Calculated properties

r²SCAN gives Au1 In1 Ni1 Sn1 (No. 156) ((112̄0)-plane biaxial strain: +1.5%) a near-Fermi-level density of states (DOS, window half-width ≈ 0.2 eV) of 0.509 states/eV per atom, an average Fermi velocity of 7.550 10⁵ m/s, an isotropically averaged Drude plasma energy of 6.919 eV, a direction-averaged ρλ of 9.192 10⁻¹⁶ Ω m² and a mean in-plane stress (negative in compression) of 1.784 GPa. GGA-PBEsol gives Ta2WMo3 (P4/mmm) a near-Fermi-level density of states (DOS, window half-width ≈ 0.2 eV) of 0.473 states/eV per atom, a G_VRH of 114.5 GPa, a Young's modulus E in the Hill approximation of 300.2 GPa, a second-order elastic constant C11 of 456.3 GPa, a second-order elastic constant C12 of 164.6 GPa and a second-order elastic constant C13 of 170.0 GPa.